compound  space group  case  method  result
Ti3Co2Ni  P-3m1, #164  -  r2SCAN  heat of formation -0.37 eV/atom
C21H21ClSn  R3, #146  119Sn Mössbauer resonance  r2SCAN+rVV10  isomer shift (IS) at the Sn site relative to CaSnO3 or SnO2 1.65 mm/s; quadrupolar splitting for Sn -3.27 mm/s; electric field gradient V_zz at Sn 39.5 ×10²¹ V/m²; quadrupole asymmetry parameter for tin 0.00
La6MgCo2  C2/m, #12  -  r2SCAN  La 5d PDOS per atom integrated over occupied states 2.5; occupied La 5d band center relative to the Fermi level -1.38 eV; La 4f PDOS per atom integrated over occupied states 0.2; occupied La 4f band center relative to the Fermi level -1.20 eV; Co 3d PDOS per atom integrated over occupied states 7.9; occupied Co 3d band center relative to the Fermi level -1.71 eV
YZrCu3  Cmcm, #63  -  r2SCAN  plasma energy ħω_p 3.42 eV; rms band velocity at the Fermi level 3.40 ×10⁵ m/s; resistivity–mean free path product (ρλ) 15.7 ×10⁻¹⁶ Ω m²; min. plasma freq. 2.34 eV; ħω_p (max) 4.02 eV; product of resistivity and electron mean free path along the most favourable axis 11.2 ×10⁻¹⁶ Ω m²